Compound	Space group	Case	Theory	Remark	Result
ordinary Si–Si bond in the vicinity of the interface of nitrided SiO2 with (001) silicon	-	1.2 Å into the Si from interface 1, total charge 0, reaction: Si-Si + H2O → Si-OH + H-Si	HSE	one path at one site in one model; not checked against measurements	energy of the initial state relative to the neutral site alone and H2O in the gas -0.16 eV; energy of the transition state relative to the neutral site alone and H2O in the gas 1.99 eV; energy of the final state relative to the neutral site alone and H2O in the gas 0.52 eV
MoOBr2 on Mo(110)	-	-	RPBE//rev-vdW-DF2	the same calculation in rev-vdW-DF2 missed its lab check; some starts fell apart, so it may be short-lived	adsorption energy (negative if bound) -3.31 eV; formation energy (against Mo(s), HBr(g), H2O(g) and H2(g)) -2.90 eV
the gas-phase dissociation GeCl3(OCH2CF3)⁺ → GeCl2(OCH2CF3) + Cl⁺	-	-	ωB97M-V//ωB97X-D3(BJ)	not checked against measurements	dissociation energy at 0 K 6.11 eV
amorphous In-Ga-O with In:Ga = 1:1	-	Ga atom (bonded to 4 O at 1.82 to 1.88 Å), pristine, quenched model 1	r²SCAN	such values missed their lab check; a learned potential made the glass	quadrupole coupling C_Q of ⁷¹Ga 11.6 MHz; field-gradient asymmetry η 0.78
RuAl	Pm-3m	H trapped at a vacancy of Al, H next to 1 Ru and 1 Al, one Ru atom moved from its own site to a site of Al, including the vacancy's formation, H taken from H2 gas, removed Al referred to the pure element	RPBE on rescaled r2SCAN geometries	not checked against measurements	solution energy (without zero-point energy) 3.50 eV; solution energy (with zero-point energy from r2SCAN) 3.56 eV
zinc blende aluminium phosphide	F-43m, cubic	H on the P site, charge q = 0, off-site relaxation of H, quasi-interstitial beside the vacant site	r²SCAN	-	distance from H to Al (the 2 nearest Al among the neighbors of H and of its starting site) 1.80 Å; stretching force constant between H and Al (the 2 nearest Al among the neighbors of H and of its starting site) 2.1 eV/Å²; distance from H to P (the 4 nearest P among the neighbors of H and of its starting site) 3.12 Å; stretching force constant between H and P (the 4 nearest P among the neighbors of H and of its starting site) 1.0 eV/Å²; distance from H to Al (the 3rd to 4th nearest Al among the neighbors of H and of its starting site) 3.17 Å; stretching force constant between H and Al (the 3rd to 4th nearest Al among the neighbors of H and of its starting site) 0.2 eV/Å²
ZrO2 (amorphous)	-	one N2 molecule	PBE0-D3(BJ) on r2SCAN+rVV10 geometries	not checked against measurements; a learned potential made the glass; for the intact gas, which may also react with the glass	solution energy at the lowest site (from the free gas, negative if bound, median over 5 cells) 1.15 eV
amorphous SiO2 with 4.1 F per nm²	-	ligand transfer F* + SiCl2(CH3)2 → Cl* + SiFCl(CH3)2, which hands Cl to a top Si atom (originally bonded to 3 O and 1 F), 1.45 nm² cell	transition-state theory on HSE06-D3(BJ)//r2SCAN+rVV10	r2SCAN+rVV10 missed its lab check on barriers; one patch of a glass that a learned potential made	log10 of the rate of crossing the barrier in s⁻¹ (from the gas at 1 Torr, per free site, 150 °C) -16.3; log10 of the rate of crossing the barrier in s⁻¹ (from the gas at 1 Torr, per free site, 250 °C) -13.2; log10 of the rate of crossing the barrier in s⁻¹ (from the gas at 1 Torr, per free site, 350 °C) -11.0; log10 of the rate constant of crossing the barrier in s⁻¹ (from the adsorbed state, 150 °C) -11.6; log10 of the rate constant of crossing the barrier in s⁻¹ (from the adsorbed state, 250 °C) -7.2; log10 of the rate constant of crossing the barrier in s⁻¹ (from the adsorbed state, 350 °C) -4.2